Task: estimate the DFT-HSE06 result for a Mg substitutional on Zn (Mg_Zn) (site 2 of 2) in Zn2Hg3CdS6 (P3m1) (1 out of 6) (remark: doubtful: it includes the strain energy of another functional's geometry).
Answer: substitution energy E_sub -1.35 eV

Task: estimate the DFT-PBEsol result for a Co substitutional on Ni (Co_Ni) in Al10NiMo (R-3) (1 out of 4).
Answer: substitution energy E_sub -0.17 eV

Task: estimate the WC result for a Si substitutional on P (Si_P) (site 1 of 6) in ordered In0.5Al0.5P (Pm) (1 out of 12) (remark: doubtful: it includes the strain energy of another functional's geometry).
Answer: substitution energy E_sub 1.87 eV

Task: estimate the PET-OMat-S (machine-learned potential) result for Cu substituting for Pt in Ta3Pt (Pm-3n) (1 in 8).
Answer: substitution energy E_sub 2.31 eV